{"compound": "cadmium zirconium oxide (Cd₂ZrO₄)", "space_group": "Fd3̄m", "system": "neutral Zr monovacancy, 28-atom supercell, referenced to the pure elements", "method": "GGA-PBE", "E_f [eV]": 14.37}
{"compound": "tantalum vanadium carbide (TaVC)", "space_group": "P3m1", "system": "neutral antisite Ta on the vanadium sublattice, 27-atom supercell, referenced to the pure elements", "method": "GGA-PBEsol", "E_f [eV]": -0.13}